Q: What does r²SCAN give for AlMoGe (space group P3112)?
A: The mean atomic volume is 15.0 A^3/atom.

Q: What does r²SCAN+rVV10 give for ThTe2S (space group Cmcm)?
A: The width of the spectral range with hyperbolic behavior is 0.75 eV, the chroma in the L*a*b* color space is 8, the L* is 74, the a* is 0.00, the yellowness (b*) is 8 and the lowest plasma energy Ep over electric-field directions is 0.34 eV.